First-principles data

Compound  Case  Method  Result
Mg-doped orthorhombic Pbcn Hf₀.₇₅Zr₀.₂₅O₂ with 3.12% of cation sites doped and charge-compensating O vacancies on 1.56% of O sites  fully relaxed Hf₂₃Zr₈MgO₆₃ supercell, one special quasi-random structure  r2SCAN+rVV10  effective number of nearest neighbors of Mg 4.9; mean bond length at Mg sites 2.036 Å; effective number of nearest neighbors of Hf 5.8; mean bond length at Hf sites 2.078 Å; effective number of nearest neighbors of Zr 5.6; mean bond length at Zr sites 2.089 Å
antipolar orthorhombic (Pbca) HfO2 with Mg on 6.25% of the cation sites and compensating vacancies on 3.12% of the O sites  clamped to the polar phase's (111) plane at +2% biaxial strain, in its own lowest orientation, one quasi-random Hf30Mg2O62 cell  r2SCAN+rVV10  effective number of nearest neighbors of Mg 5.4; mean bond length at Mg sites 2.138 Å; effective number of nearest neighbors of Hf 6.6; mean bond length at Hf sites 2.135 Å; effective number of nearest neighbors of O 3.4; mean bond length at O sites 2.135 Å